Calculated properties

rev-vdW-DF2 predicts that substitutional Ru on the B site (Ru_B) in freestanding monolayer h-BN (remark: the conduction band edge is a weakly bound state; such values missed their lab check) has a transition level below conduction band (+1/0) of 4.31 eV and a transition level below conduction band (0/-1) of 1.18 eV. HISS predicts that a substitutional chlorine impurity (Cl_O) in amorphous InGaZnO4 (O site with d(O–Ga) = 1.83 Å and d(O–Zn) = 1.93, 1.96 Å in the defect-free cell) (remark: a learned potential made the glass; not checked against measurements; one site in one model; one of its charges may have a lower form; includes a lasting rearrangement of the glass) has a transition level below conduction band (+1/-1) of -1.27 eV. HSE06 predicts that an interstitial O2 molecule in a-InGaZnO of composition In:Ga:Zn = 2:1:3 (void-adjacent site, where it sits as a triplet O2 molecule at charge 0, O–Zn bonds of 2.28 and 2.19 Å) (remark: a learned potential made the glass; not checked against measurements, and a related check on crystals missed; one site in one model) has a transition level below conduction band (-1/-2) of 0.49 eV. r2SCAN predicts that interstitial O in amorphous In2O3 (mean over sites) (remark: a learned potential made the glass; not checked against measurements, and a related check on crystals missed; the RPA puts such levels lower in energy) has a transition level below conduction band (0/-2) of 0.53 eV. HISS predicts that self-trapped holes (a peroxide at charge +2) in amorphous In-Ga oxide (In:Ga = 1:5) (on atoms at most a few Å from an O site at the VB maximum, starting bond distances to Ga/Ga/In = 1.85/1.90/2.23 Å) (remark: a learned potential made the glass; not checked against measurements, and a related check on crystals missed; a single hole may be bound too weakly; one site in one model) has a transition level below conduction band (+2/+1) of 2.38 eV, a transition level below conduction band (+1/0) of 3.22 eV, a transition level above valence band (+2/+1) of 1.89 eV and a transition level above valence band (+1/0) of 1.05 eV. r2SCAN gives interstitial hydrogen in amorphous indium tin oxide (In:Sn = 5:1) (number of atoms: 155, sample index: 2) (remark: a learned potential made the glass; not checked against measurements; the RPA puts such levels lower in energy; corrected for the glass's own relaxation) a transition level below conduction band (+1/-1, between each charge's most stable site, counting only the hydride at -1) of -1.58 eV. HSE06 predicts that the chlorine-on-oxygen substitutional defect in amorphous indium-gallium-zinc oxide (In:Ga:Zn molar ratio of 4:2:3) (site: O, original bonds: O–In 2.05 Å, O–In 2.10 Å, O–In 2.11 Å) (remark: a learned potential made the glass; not checked against measurements; one site in one model; one of its charges may have a lower form; includes a lasting rearrangement of the glass; in a larger cell the conduction band may take its electrons) has a transition level below conduction band (+1/-1) of -0.96 eV. r2SCAN gives interstitial H in a non-crystalline In-Si-Zn mixed oxide (In:Si:Zn = 3:1:2 by moles of metal) (number of atoms: 145, sample index: 6) (remark: a learned potential made the glass; not checked against measurements; the RPA puts such levels lower in energy) a transition level below conduction band (+1/-1, between each charge's most stable site, counting only the hydride at -1) of -0.85 eV and a transition level below conduction band (+1/-1, between each charge's most stable site) of -0.52 eV. HSE06 (relaxed in HSE06) gives the Cl_O defect in a-Ga-Zn-O (Ga/Zn = 2/1) (O site, originally CN = 3 with r(O–Ga) = 1.83, 1.84 Å and r(O–Zn) = 2.02 Å) (remark: a learned potential made the glass; not checked against measurements; one site in one model; one of its charges may have a lower form; includes a lasting rearrangement of the glass) a transition level below conduction band (+1/-1) of -0.14 eV. DD-RSH-CAM gives an interstitial tantalum atom (Ta_i) in zeta-Nb2O5 (remark: not converged with the cell's size; a lower state may be missing; spin-orbit coupling matters here, and is left out; less sure for a partly filled d or f shell; a charge may not be stable; the guest may have taken a host atom's site; this method missed its lab check) a transition level below conduction band (+2/+1) of 0.67 eV. r2SCAN predicts that interstitial O in amorphous In-Ga-Zn oxide (In:Ga:Zn = 10:1:1) (at a site where it rests at charge 0 as a peroxide ion, with O bonded to In at 2.17 Å, In at 2.21 Å, and O bonded to In at 2.16 Å, In at 2.24 Å) (remark: a learned potential made the glass; not checked against measurements, and a related check on crystals missed; a single hole may be bound too weakly; one site in one model; includes a lasting rearrangement of the glass) has a transition level below conduction band (0/-1) of -0.25 eV and a transition level above valence band (0/-1) of 1.29 eV. HSE06 predicts that interstitial Ni in ScAl7N8 (Cm) (an ordered alloy) (remark: a lower state may be missing; less sure for a partly filled d or f shell; a charge may not be stable; the host's gap may be too narrow; this method missed its lab check) has a transition level below conduction band (-1/-2) of 0.04 eV. HSE06 (relaxed in HSE06) gives O vacancy in amorphous Ga–Sn–O with a cation ratio Ga:Sn of 1:1 (site-averaged value) (remark: a learned potential made the glass; not checked against measurements; the RPA puts such levels lower in energy; some of its traps are shallow in r2SCAN, and may ionise in a larger cell; at some sites another trap is over 1 eV lower) a transition level below conduction band (+2/0) of 0.00 eV, a transition level below conduction band (+2/0, after any downhill hop at each charge) of -0.10 eV and a transition level below conduction band (+2/0, with both charges kept at one site) of 0.22 eV. HSE06 (relaxed in HSE06) predicts that interstitial hydrogen in amorphous tin zinc oxide (Sn:Zn = 1:1) (number of atoms: 155, sample index: 3) (remark: a learned potential made the glass; not checked against measurements; the RPA puts such levels lower in energy) has a transition level below conduction band (+1/-1, between each charge's most stable site, counting only the hydride at -1) of -1.05 eV and a transition level below conduction band (+1/-1, between each charge's most stable site) of -0.27 eV. DD-PBE0 predicts that interstitial H in amorphous In-Al-Zn oxide (In:Al:Zn = 3:1:2) (mean over sites) (remark: a learned potential made the glass; not checked against measurements) has a transition level below conduction band (+1/-1, counting only the hydride at -1) of -0.52 eV. HISS gives interstitial O in a non-crystalline In-Ga-Zn mixed oxide (In:Ga:Zn = 2:1:2 by moles of metal) (at a site where it rests at charge 0 as a peroxide ion, with O bonded to Ga at 1.97 Å, In at 2.24 Å, and O bonded to Zn at 1.98 Å, Zn at 2.00 Å, Zn at 2.43 Å) (remark: a learned potential made the glass; not checked against measurements, and a related check on crystals missed; a single hole may be bound too weakly; one site in one model; a lower form exists; includes a lasting rearrangement of the glass) a transition level below conduction band (-1/-2) of 1.77 eV and a transition level above valence band (-1/-2) of 1.37 eV.